Calculated properties

PBEsol gives the band of the bend of OH bonded to Si (mixed with the Si-O stretch of OH bonded to Si; motion of the slab's own bonds; the highest in wavenumber of 3 such; one mode per cell) at the reacting site before the step O-H* + O-MoOCl3* → (O)2MoOCl2* + HCl (earlier: MoOCl4 binds at O-H and loses Cl as HCl) on amorphous SiO₂ surface carrying 4.1 × 10¹⁴ OH/cm² (1.5 nm² cell) (remark: not checked against measurements; one small patch, and a learned potential made the glass; rough, from few k-points) an infrared intensity (per cell, summed over both in-plane directions) of 460 km/mol.